First-principles data

[CAM-B3LYP] rhombohedral Ge4SO7 [R3]: computed energy band gap = 4.25 eV
[OFR2] hexagonal PdTiS2 [P-6m2]: computed energy band gap = 0.00 eV
[r2SCAN-L] rhombohedral PbCu6 [R-3m]: computed energy band gap = 0.00 eV
[HISS] tetragonal strontium molybdate: computed energy band gap = 5.95 eV
[HSE06] monoclinic SnMoSSe3 [Cm]: computed energy band gap = 0.00 eV
[HSE06] trigonal CeLi3Sb2 [P-3m1], sheared by +1.2% between the [11-20] and [1-100] axes: computed energy band gap = 0.24 eV
[LDA] trigonal MoTi2Se2Te4 [P3m1], in the Ta2MoSe2Te4 lattice: computed energy band gap = 0.00 eV
[HSE06] Fe2As2N3Br3 [P1], on the lattice of Fe2P2N3Br3: computed energy band gap = 1.61 eV
[LAK] NiAuAgIn2 [P3m1], -3% uniaxial strain along [11-20]: computed energy band gap = 0.00 eV
[HSE06] orthorhombic CuLuO3 [Pbcm]: computed energy band gap = 2.28 eV
[HSE06] orthorhombic Bi2SnCaO8 [Cmmm]: computed energy band gap = 0.93 eV
[LDA] cubic plutonium arsenide [Fm-3m]: computed energy band gap = 0.00 eV